Computed values

1. CuPd (Pm3̄m, No. 221), under uniaxial tension along [100], all other stress components relaxed: RPBE (remark: the same calculation in r2SCAN missed its lab check; so low a stress is rough, and there may be a later peak; in r2SCAN an instability sets in before the peak) ideal tensile strength (ITS, first local maximum in true stress) 1.26 GPa